| crystal | case | method | remark | result |
|---|---|---|---|---|
| the reaction Ru(C2H5)Cp(CO)* → Ru(C2H5)(Cp)* + CO* on Ru(10-15) | - | optB88-vdW//rev-vdW-DF2 | this method puts whole depositions too far uphill | reaction energy (each species adsorbed separately) -0.17 eV |
| reaction CH₂C(CH₂)C(CH)CH* → CH₂C(CH₂)CCH* + CH* on Ru/Si-terminated CsCl-type RuSi(110) | - | RPBE//rev-vdW-DF2 | not checked against measurements; the surface itself rearranges | reaction energy (each species adsorbed separately) 0.69 eV |
| methyl-terminated OSG (SiCOH) with Me/Si ≈ 0.33 (Si₃₀C₁₀O₅₅H₃₀ cell) | reaction Si-O + H2 → Si-H + H-O of one molecule with one Si-O bond, attack on the Si of an SiO4 unit at one 1.62 Å bond chosen for a low saddle point, leaving O shared by 2 Si with a bridging angle of 122° | PBE0-D3(BJ) on r²SCAN+rVV10 geometries | the same calculation in r2SCAN+rVV10 missed its lab check on reaction energies; the glass is a bond-switching model | reaction energy (from the free gas and the empty glass, negative if favourable) 0.79 eV |
| reaction TiCp(NH)Cl2* → TiCpNCl2* + H* on N/Ti-terminated TiN(100) | - | rev-vdW-DF2 | this method puts whole depositions too far uphill | reaction energy (each species adsorbed separately) 0.65 eV |
| the reaction SiH3OCH(CH2N(CH3)2)(CH3)* → SiH2OCH(CH2N(CH3)2)(CH3)* + H* on Ni/Si-terminated NiSi(111) | - | optB88-vdW//rev-vdW-DF2 | not checked against measurements | reaction energy (each species adsorbed separately) -1.04 eV |
| low-cristobalite SiO₂(101) with 4.9 single silanol groups per square nanometre | reaction O-SiH2I* + OH → O-SiH2(OH)* + I (ligand's substitution by a radical; following O-H* + SiH2I2 → O-SiH2I* + HI; the grafted Si is bonded to one O of the surface), slab model with a 1.63 nm² lateral cell | rev-vdW-DF2//r²SCAN+rVV10 | not checked against measurements | reaction energy (from the separated reactants to the separated products) -2.18 eV; reaction energy (from the separated reactants to the separated products, at the best site found) -2.41 eV; reaction energy (from the separated reactants to the adsorbed products, before desorption) -2.41 eV; desorption energy of the gaseous product 0.23 eV |
| m-ZrO₂(-111) hydroxylated with 4.5 bridging OH nm⁻² | reaction O-H* + HfCl4 → O-HfCl3* + HCl at a full inhibitor layer of acetylacetone (enol) (bound by Hacac + OH* → C5H7O2* + H2O; 3.0 per nm²), less one molecule per cell,, 1.33 nm² of surface per supercell | r²SCAN+rVV10 | not checked against measurements; the reference layer relaxed to a lower form | reaction energy (from the separated reactants to the separated products) -1.08 eV |
| Si(100)-(2×1), with one Cl on each dimer atom | reaction Cl* + B2H6 → H* + B2H5Cl, 1.18 nm² cell | optB88-vdW//r²SCAN+rVV10 | not checked against measurements | reaction energy (from the separated reactants to the adsorbed products) -0.05 eV; reaction energy (from the separated reactants to the separated products) 0.31 eV; desorption energy of the gaseous product 0.36 eV |
| the reaction HCHO* → CH2* + O* on Mo(321) | - | rev-vdW-DF2 | not checked against measurements | reaction energy (each species adsorbed separately) -1.31 eV |
| (0001) surface of rhenium carrying 1.0 Br per nm² on the terrace | etch step *Re + *Br → ReBr(g) (the Re is an adatom, and takes Br from the terrace), periodic surface cell, 1.05 nm² in area | r²SCAN+rVV10 | not checked against measurements; the open-shell product is less sure | reaction energy (to the separated products) 6.73 eV; desorption energy of the gaseous product 6.35 eV; desorption energy of the gaseous product (from its lowest adsorbed form found) 6.78 eV |
| elementary step CH₃CHOH* + * → CH₂CHOH* + H* on Rh(111) | - | RPBE//rev-vdW-DF2 | not checked against measurements | reaction energy (each species adsorbed separately) 0.05 eV |
| SiF₃I* → SiF₃* + I* step on the Si-terminated IrSi(011) slab (axes b < a < c) | - | RPBE//rev-vdW-DF2 | not checked against measurements | reaction energy (each species adsorbed separately) -1.47 eV |
| reaction C2* → 2 C* on Al-terminated γ-TiAl(110) | - | rev-vdW-DF2 | not checked against measurements | reaction energy (each species adsorbed separately) -0.37 eV |
| reaction Zn(C2H5)(hfac)* → Zn(hfac)* + C2H5* on Ir(111) | hfac: hexafluoroacetylacetonate | rev-vdW-DF2 | this method puts whole depositions too far uphill | reaction energy (each species adsorbed separately) -0.32 eV |
| reaction MoH2Cp2* + H* → MoH2(Cp)* + CpH* on Si-terminated tetragonal MoSi2(112) | - | RPBE//rev-vdW-DF2 | this method puts whole depositions too far uphill | reaction energy (each species adsorbed separately) -1.35 eV |
| splitting of SiCl₂N(CH₃)₂* into N(CH₃)₂* and SiCl₂* on the NiSi₂(111) surface with silicon as the outermost layer | - | r²SCAN+rVV10//rev-vdW-DF2 | not checked against measurements | reaction energy (each species adsorbed separately) 0.23 eV |
| SiBr₃(a) → SiBr₂(a) + Br(a) on the Si-terminated (110) face of Mo₃Si | - | RPBE//rev-vdW-DF2 | not checked against measurements | reaction energy (each species adsorbed separately) -0.02 eV |
| surface step Al(CH₃)* + H* → Al* + CH₄* on the Al/Ir-terminated IrAl(110) surface | - | optB88-vdW//rev-vdW-DF2 | this method puts whole depositions too far uphill | reaction energy (each species adsorbed separately) 0.87 eV |
| elementary step Ta(NH₃)F₅(ad) → TaF₅(ad) + NH₃(ad) on ε-TaN(10-11) terminated by N atoms | - | RPBE//rev-vdW-DF2 | this method puts whole depositions too far uphill | reaction energy (each species adsorbed separately) -0.54 eV |
| bare W(110) | reaction Hf(NMe2)4 → C8H23HfN4* + H* (by C-H scission; Hf(NMe2)4 = tetrakis(dimethylamido)hafnium) at a full inhibitor layer of 2,2,6,6-tetramethyl-3,5-heptanedione (enol) (bound by Hthd → C11H19O2* + ½ H2; 1.3 per nm²), 1.48 nm² cell | optB88-vdW//r²SCAN+rVV10 | not checked against measurements; other bonds change too | reaction energy (from the separated reactants to the adsorbed products) -0.69 eV |
| OH-terminated a-MoO₃ (4.1 OH/nm²) as a model for molybdenum native oxide | reaction O-H* + HfCl4 → O-HfCl3* + HCl at a full inhibitor layer of butanethiol (bound by BuSH + OH* → C4H9S* + H2O; 4.1 per nm²), less one molecule per cell,, 1.46 nm² of surface per supercell | HSE06-D3(BJ)//r²SCAN+rVV10 | not checked against measurements; one patch of a glass that a learned potential made; the separated products may be too high | reaction energy (from the separated reactants to the separated products) -0.17 eV |
| formation of N(CH₃)₂* and SiF₂* from SiF₂N(CH₃)₂* on (021)-oriented C49-TiSi₂ with silicon termination (axis convention a < c < b) | - | rev-vdW-DF2 | not checked against measurements | reaction energy (each species adsorbed separately) -0.22 eV |
| a-Ta₂O₅ with a surface OH coverage of 4.7 per nm² | reaction O-H* + MoF6 → O-MoF5* + HF, 1.27 nm² of surface per supercell | r²SCAN+rVV10 | not checked against measurements; one patch of a glass that a learned potential made; other bonds change too; the slab has a lower form | reaction energy (from the separated reactants to the adsorbed products) -1.87 eV; reaction energy (from the separated reactants to the separated products) -1.31 eV; desorption energy of the gaseous product 0.56 eV |
| reaction cyclo[C(CH3)CH2CH2CHCH]* → MeCpH* + H* on Al/Sc-terminated Al3Sc(111) | MeCpH: 1-methylcyclopentadiene | optB88-vdW//rev-vdW-DF2 | not checked against measurements | reaction energy (each species adsorbed separately) -0.10 eV |
| reaction Ti(N(CH3)2)2(C2H5)Cl* → Ti(N(CH3)2)2Cl* + C2H5* on Al-terminated Al3Ti(110) | - | RPBE//rev-vdW-DF2 | this method puts whole depositions too far uphill | reaction energy (each species adsorbed separately) -0.72 eV |
| elementary step CHCHCO* + * → CCHCO* + H* on Co(0001) | - | RPBE//rev-vdW-DF2 | not checked against measurements | reaction energy (each species adsorbed separately) 0.10 eV |
| the reaction SiClI3* → SiI3* + Cl* on Co/Si-terminated CoSi(100) | - | r²SCAN+rVV10//rev-vdW-DF2 | not checked against measurements; an adsorbate has partly split; the slab's lower magnetic state isn't used | reaction energy (each species adsorbed separately) -0.20 eV |
| amorphous Si3N4 with 4.3 NH2 and 4.3 NH per nm² | reaction NH2* + HexSH → C6H13S* + NH3 (HexSH = hexanethiol), 1.16 nm² cell | r²SCAN+rVV10 | not checked against measurements; its edge-sharing tetrahedra may be unusually reactive; one patch of a glass that a learned potential made; the slab has a lower form | reaction energy (from the separated reactants to the separated products) -0.37 eV |